Computed values

r2SCAN+rVV10 shifted to the HSE06 gap run on BaIn2P2 (P6_3/mmc) finished: refractive index at long wavelengths = 3.27, electronic permittivity = 10.7, refractive index at 589 nm = 4.04, birefringence at long wavelengths = 0.233, birefringence at 589 nm = 0.587, onset of direct absorption at 1 per μm = 1.07 eV
r²SCAN run on V2Ru3Ir3 (Pm) finished: mean Bader charge (V) = 1.28 e, mean Bader charge (Ru) = -0.15 e, mean Bader charge (Ir) = -0.70 e
r²SCAN run on Mg4Cu2In3 (C2/m) finished: interband ε2 (0.5 eV) = 86, interband ε2 (0.75 eV) = 66, interband ε2 (1 eV) = 47, interband ε2 (1.25 eV) = 34, interband ε2 (1.5 eV) = 29, interband ε2 (2 eV) = 27
r²SCAN run on Co5AuS8 (F-43m) finished: mean Bader basin volume (Au) = 21.9 Å³, mean Bader basin volume (Co) = 9.9 Å³, mean Bader basin volume (S) = 18.4 Å³
r²SCAN run on LaRuPO (P4/nmm) finished: reflectance (450 nm) = 40 %, reflectance (550 nm) = 37 %, reflectance (633 nm) = 48 %, reflectance (650 nm) = 48 %
r²SCAN run on Y2PdPt3In2 (P3m1) finished: reflectance (450 nm) = 42 %, reflectance (550 nm) = 47 %, reflectance (633 nm) = 55 %, reflectance (650 nm) = 57 %
r2SCAN+rVV10 run on MnZrTe4 (P2/m) finished: site moments (Mn) = 3.75 μB, site moments (Zr) = 0.05 μB
r²SCAN run on Li4La3Ge4 (Immm) finished: nearest neighbours (Ge–Ge) = 2.51 Å, nearest neighbours (Li–Li) = 2.65 Å, nearest neighbours (Li–Ge) = 2.69 Å, nearest neighbours (La–Ge) = 3.17 Å, nearest neighbours (Li–La) = 3.18 Å
r2SCAN+rVV10 run on Na4GaBr5 (C2/m) finished: volume = 27 Å³/atom
r²SCAN run on Fe4Pd15Bi (P4/mmm) finished: mean Bader basin volume (Fe) = 10.9 Å³, mean Bader basin volume (Pd) = 15.8 Å³, mean Bader basin volume (Bi) = 18.2 Å³
r²SCAN run on ThRh3 (Pm-3m) finished: colour CIELAB (L*) = 85, colour CIELAB (a*) = -10, colour CIELAB (b*) = 50, colour CIELAB (C*) = 51
r2SCAN+U run on In3CrF6 (Fm-3m) finished: distance to the next valence band of its spin = 0.00 eV
r²SCAN run on Ni2Pt6Ga (C2/m) finished: electrons per atom (filled shells, Ga 4p) = 2.3, band centre from the Fermi level (filled shells, Ga 4p) = -4.80 eV
r2SCAN + SOC run on Cs2KCl3 (P-3m1) finished: valence spin splitting = 0.00 meV, valence spin splitting coefficient α = 0.00 eV Å, conduction spin splitting = 0.00 meV, conduction spin splitting coefficient α = 0.00 eV Å
r2SCAN shifted to the HSE06 gap run on CsSrHF2 (P4/mmm) finished: onset of direct absorption at 1 per μm = 5.25 eV, theoretical onset above band gap = 0.22 eV, onset of direct absorption at 10 per μm = 5.57 eV, direct absorption at 589 nm = 0.00 per μm, efficiency of an ideal solar cell 0.5 μm thick by direct absorption = 0.0 %
r2SCAN+rVV10 run on C13H12ClCuN9S (Cmc2_1) finished: site moments (Cu) = 0.69 μB
r2SCAN+rVV10 run on C3H3CuN2 (P21/c) finished: mean Bader basin volume (Cu) = 12.8 Å³, mean Bader basin volume (C) = 11.0 Å³, mean Bader basin volume (N) = 20.1 Å³, mean Bader basin volume (H) = 6.2 Å³
r²SCAN run on ScNbRu2 (Fm-3m) finished: shear modulus = 99.5 GPa, Young's modulus = 257 GPa, Poisson ratio = 0.29, density = 8.87 g/cm³, hydrostatic bulk modulus = 208 GPa, universal anisotropy index = 0.35
HSE06 run on KAgY2Br8 (P2/m) finished: theoretical band gap = 3.8 eV
r²SCAN run on La3Ni2Zn2Si4 (Immm) finished: unscreened plasma energy of free electrons = 3.20 eV, least unscreened plasma energy over polarisations = 2.59 eV, lowest plasmon = 14.21 eV, sunlight absorbed by an opaque piece = 49 %, daylight through a 10 nm film = 30 %, width of hyperbolic range = 0.00 eV
r²SCAN run on Ta2Cr3Ge (P6_3/mmc) finished: states at Fermi level with spin-orbit coupling = 0.32 per eV per atom
r2SCAN+rVV10 run on Cs2HfBr4Cl2 (C2/m) finished: electrons per atom (filled shells, Cs 5p) = 6.0, band centre from the valence band top (filled shells, Cs 5p) = -6.45 eV, electrons per atom (filled shells, Hf 5d) = 2.5, electrons per atom (filled shells, Br 4p) = 5.5, band centre from the valence band top (filled shells, Br 4p) = -1.26 eV, electrons per atom (filled shells, Cl 3p) = 5.5
r²SCAN run on Sr8PtAgAu2 (P2/m) finished: mean Bader basin volume (Sr) = 30.5 Å³, mean Bader basin volume (Pt) = 60.1 Å³, mean Bader basin volume (Ag) = 63.1 Å³, mean Bader basin volume (Au) = 63.9 Å³
r2SCAN+U run on RbIn2UBr6 (R3) finished: electron mass (in the ab plane) = 2.2 m_e, electron mass (along c) = 2.1 m_e
r2SCAN+rVV10 run on C4H6CuN3 (I-42d) finished: electrons per atom (filled shells, H 1s) = 0.6, band centre from the valence band top (filled shells, H 1s) = -6.82 eV
r2SCAN+rVV10 shifted to the HSE06 gap run on Cs3RbAg2Sb2 (Pm) finished: refractive index at 589 nm (at 33° from a) = 2.73, refractive index at 589 nm (along b) = 3.44, refractive index at 589 nm (at 50° from c) = 3.58
r²SCAN run on Pb2Pd(SeO3)2Cl2 (P2_1/c) finished: elastic constant (C11) = 42.3 GPa, elastic constant (C12) = 37.1 GPa, elastic constant (C13) = 23.5 GPa, elastic constant (C22) = 52.9 GPa, elastic constant (C23) = 25.4 GPa, elastic constant (C33) = 60.0 GPa
HSE06 run on NaNpMoO6 (P-31c) finished: theoretical band gap = 1.9 eV
r²SCAN run on CaMg2Cu2Ge2 (R-3m) finished: shear modulus = 47.1 GPa, Young's modulus = 114 GPa, Poisson ratio = 0.21, density = 4.62 g/cm³, hydrostatic bulk modulus = 63.0 GPa, universal anisotropy index = 0.58
r²SCAN run on HfCoAs2 (P4/nmm) finished: electrons per atom (filled shells, Hf 5d) = 3.1, band centre from the Fermi level (filled shells, Hf 5d) = -3.54 eV, electrons per atom (filled shells, Co 3d) = 7.9, band centre from the Fermi level (filled shells, Co 3d) = -2.08 eV, electrons per atom (filled shells, As 4s) = 1.6, band centre from the Fermi level (filled shells, As 4s) = -12.02 eV
r²SCAN run on VCoRuIr (Pmmm) finished: largest spin moment within a sphere = 1.28 μB
r²SCAN run on HfTa4Mn5 (P4/mmm) finished: interband ε2 (3 eV) = 29, interband ε2 (5 eV) = 15